First-principles data

According to DFT (PBE), NaBiTi2O6 [P4mm] (remark: doubtful) has a hole mass (harmonic mean over directions) of 1.534 m_e.
At the optB88-vdW level, tetragonal Zn5S4Se [I-4m2] (-1.2% biaxial strain in the (001) plane) shows a hole mass (harmonic mean over directions) of 0.366 m_e, an energy relative to the unstrained cell of 1.618 meV/atom and a mean in-plane stress, positive in tension of -0.917 GPa.
At the r2SCAN meta-GGA level, hexagonal GaAl2B3N6 [P-6m2] shows a hole mass (harmonic mean over directions) of 0.530 m_e.
At the DFT (PBE) level, rhombohedral BiAlO3 shows a hole mass (harmonic mean over directions) of 1.569 m_e.
According to DFT (PBEsol), Pb2TiSnO6 [P4/mmm] has a hole mass (harmonic mean over directions) of 0.466 m_e.
According to r2SCAN meta-GGA, cubic BeSO4 (beryllium sulfate) [F-43m] (remark: doubtful) has a hole mass (harmonic mean over directions) of 1.745 m_e.
According to revTPSS, tetragonal AlNbO4 (aluminum niobate) [P-4m2] (remark: doubtful) has a hole mass (harmonic mean over directions) of 1.029 m_e.
According to GFN1-xTB (tight binding), orthorhombic Ge5Si [Imm2] (+0.75% biaxial strain in the (001) plane) (remark: doubtful: the gap is so narrow that the bands may be inverted) has a hole mass (harmonic mean over directions) of 0.052 m_e.
At the r2SCAN meta-GGA level, orthorhombic Cs2S3 (dicesium trisulfide) [Cmc21] shows a hole mass (harmonic mean over directions) of 3.718 m_e.
According to DFT (PBE), tetragonal HfSnO4 [P-4m2] has a hole mass (harmonic mean over directions) of 1.843 m_e.
According to DFT-LDA, tetragonal AlPO4 (aluminum phosphate) [I-4] (-1.5% biaxial strain in the (001) plane) (remark: doubtful) has a hole mass (harmonic mean over directions) of 9.013 m_e.
At the DFT (PBEsol) level, HfTi3O8 [C2/m] shows a hole mass (harmonic mean over directions) of 2.596 m_e.
According to mBJ, rhombohedral CaTiO3 (calcium titanate) [R-3] (remark: doubtful) has a hole mass (harmonic mean over directions) of 2.872 m_e.
At the BLYP level, YGaS3 [R3c] (at 0.5 GPa) shows a hole mass (harmonic mean over directions) of 0.740 m_e.
At the GFN1-xTB (tight binding) level, CSi5N8 [I-4] shows a hole mass (harmonic mean over directions) of 2.339 m_e, a shear modulus (Hill average) of 113.8 GPa, a Young's modulus (Hill average) of 294.9 GPa, an elastic constant C11 of 344.9 GPa and an elastic constant C12 of 198.0 GPa.
According to DFT (PBEsol), tetragonal YInF6 [P4/mmm] (-1.5% biaxial strain in the (110) plane) (remark: doubtful) has a hole mass (harmonic mean over directions) of 3.358 m_e.